DFT results

With optB88-vdW, we obtain for AsSeCl (space group P21/m) a CBM effective mass of 0.30 m_0.
Calculations on Y6SnSiC2 (space group Fm-3m) with HSE06 yield a DOS near E_F (about ±0.2 eV) of 0.373 states/eV per atom, a shear modulus (VRH average) of 70.87 GPa, an isotropic Young's modulus in the Voigt–Reuss–Hill (VRH) scheme of 168.1 GPa, an elastic tensor component C11 of 200.8 GPa, an elastic tensor component C12 of 33.24 GPa and an elastic tensor component C44 of 63.36 GPa.